Simulation summary

HISS predicts that tetragonal BaLa$_3$(1 1 0) in P4/mmm, tetragonal (10.5 Å thick layer) has a vacuum work function of 2.43 eV.

N12 predicts that a neutral Ti antisite on the Al site (TiAl) (next to 5 Al, 8 Co and 1 Ti) in tetragonal TiCo$_5$Al$_4$ in P4/mmm, tetragonal (40-site supercell) has a density of states within about 0.4 eV of the Fermi energy of 0.673 states/eV per atom, a spin polarization around the Fermi energy of 1.14 % and a maximum atom-resolved spin moment of 0.179 μB.

PET-MAD-S 1.6 (machine-learned potential) gives tetragonal Sr$_2$Sb(1 0 0) in I4/mmm, tetragonal (7.4 Å thick layer) a surface energy σ of 0.55 J m⁻².

DFT (PBEsol) predicts that a (11-20)-oriented slab of InAu$_2$SbBi$_2$ (approximately 9 Å thick, indexed in the ordered unit cell, with Sn on the outermost In sites) has a vacuum work function of 4.28 eV.

MN12-SX gives orthorhombic Mg$_2$AgGaS$_4$ in Fmm2, orthorhombic a calculated VBM–CBM gap of 3.25 eV.

DFT (PBEsol) gives Sc2FeSiGe in C2/m a K$_0$ of 124 GPa.

DFT (PBEsol) predicts that cubic CoCuAl$_2$(1 1 0) in Fm-3m, cubic (6.1 Å thick layer) has a surface energy σ of 1.65 J m⁻².

OFR2 gives Sc4HfN4 in I4/m (remark: doubtful: it includes the strain energy of another functional's geometry) a formation enthalpy of -1.92 eV atom⁻¹.

r2SCAN+D3(BJ)-ATM predicts that tetragonal ZrPd$_2$Al$_5$(1 0 0) in I4/mmm, tetragonal (4.1 Å thick layer) has a vacuum work function of 4.36 eV.

HSE06 hybrid DFT predicts that an In substitutional on Si (InSi) (site 3 of 3) in orthorhombic Nb$_5$Si$_3$ in Fmmm, orthorhombic (1 of 12 replaced) has a substitution energy of 3.25 eV.

HSE06 hybrid DFT gives a (11-20) film of FePt2Au (about 8 Å thick, with Cu for the outermost Au) a density of states within about 0.2 eV of the Fermi energy of 0.263 states/eV per atom, a spin polarization around the Fermi energy of -29.07 % and a maximum atom-resolved spin moment of 3.448 μB.

SevenNet-l3i5 (machine-learned potential) predicts that monoclinic ordered Cs$_{0.5}$KNa$_{0.5}$AuAs in Pm, monoclinic (remark: doubtful: it relaxed to a cell whose proportions differ from the given one's by over 8%) has a volume of 31.6 Å^3/atom.

DFT (PBEsol) gives La4AsTe3 in I4/mmm a K$_0$ of 64 GPa.

r2SCAN meta-GGA predicts that a Zr substitutional on Mo (ZrMo) (site 1 of 2) in trigonal MoN in P31c, trigonal (1 of 16 replaced) has a substitution energy of -1.87 eV.

WC predicts that a Sn substitutional on Zn (SnZn) in wolframite-type ZnWO$_4$ (1 of 4 replaced) (remark: doubtful: it includes the strain energy of another functional's geometry) has a substitution energy of 1.53 eV.

DFT (PBEsol) gives rhombohedral ordered Ca$_2$NBr$_{0.5}$I$_{0.5}$(11-20) in R-3m, rhombohedral (7.4 Å thick layer) a surface energy σ of 0.72 J m⁻².

r2SCAN meta-GGA gives a B substitutional on Al (BAl) (site 1 of 5) in monoclinic ordered In$_{0.125}$Ga$_{0.25}$Al$_{0.625}$As in Cm, monoclinic (1 of 10 replaced) an a of 26.28 angstrom, a unit cell dimension b of 4.014 angstrom, a lattice parameter c of 6.958 angstrom, an average distance from the dopant site to its 4 nearest neighbors of 2.201 angstrom and a volumetric strain based on volume per atom of -2.750 %.

PBEsol+SOC predicts that Te substituting for Cu in orthorhombic CuGeO3 in Pmma (1 in 8) (remark: not the ground state; doubtful) has a net μ$_{spin}$ per cell of 1.002 μB, a maximum atom-resolved spin moment of 0.556 μB and a maximum absolute m$_{orb}$ over all atomic sites of 0.041 μB.

PET-MAD-S 1.6 (machine-learned potential) gives a neutral interstitial H atom (H$_{i}$) in monoclinic Ba$_2$HgAsBi in Cc, monoclinic (pure-element reservoirs, 30-atom supercell) a defect formation enthalpy ΔH$_f$ of 0.52 eV.

r2SCAN meta-GGA gives triclinic Ir$_6$Cu$_6$Al$_{11}$Ga in P1, triclinic (pair in the close arrangement) a shortest Ga···Ga pair distance d$_{min}$ of 2.960 angstrom.

r2SCAN meta-GGA predicts that Cd on a lattice site (CdNa) in body-centered cubic Na (1 of 32 replaced) has a density of states within about 0.4 eV of the Fermi energy of 0.469 states/eV per atom.

HSE06 hybrid DFT predicts that the (10-10) surface of V2W in P-3m1 (7.3 Å film) (remark: doubtful: it includes the strain energy of another functional's geometry) has a surface energy σ of 3.12 J m⁻².

HSE06 hybrid DFT gives hexagonal LaNiGe(11-20) in P6$_3$/mmc, hexagonal (8.2 Å thick layer) a calculated VBM–CBM gap of 0.00 eV.

vdW-DF3-opt2 predicts that a neutral vacant Ni site (VNi) in rhombohedral Sc$_4$PdNi$_2$Ag in R-3m, rhombohedral (32-site supercell) has a density of states within about 0.4 eV of the Fermi energy of 0.811 states/eV per atom.

r2SCAN+SOC predicts that tetragonal ZnLaSn in I4/mmm, tetragonal has a volume of 26.5 Å^3/atom.

BLYP predicts that the (100) surface of Ti2NbCN2 in I4mm (7.6 Å film) (remark: doubtful: it includes the strain energy of another functional's geometry) has a surface energy σ of 2.48 J m⁻².

r2SCANh gives S substituting for As (site 1 of 2) in InAl7P6As2 in Cm (1 in 4) a calculated largest spacing between adjacent energy levels near the Fermi level of 1.740 eV and a calculated energy gap between occupied and unoccupied states of 0.000 eV.

r2SCAN meta-GGA predicts that monoclinic ordered K$_{0.4}$Li$_{0.6}$Br(0 1 0) in C2/m, monoclinic (8.4 Å thick layer) has an EA of 1.51 eV.

DFT (PBEsol) gives monoclinic Pt$_3$Pd$_7$ in C2/m, monoclinic a calculated VBM–CBM gap of 0.00 eV.

DFT-LDA predicts that trigonal TiMo$_3$S$_2$Te$_6$ in P3m1, trigonal has a density of states within about 0.4 eV of the Fermi energy of 0.337 states/eV per atom.

OFR2 gives Pb substituting for In in AgInSe2 in R-3m (1 in 7) a density of states within about 0.4 eV of the Fermi energy of 0.363 states/eV per atom.

r2SCAN meta-GGA gives the (001) surface of MnSb2 in Pa-3 (12.9 Å film) a magnetic moment per atom of 1.08 μB/atom.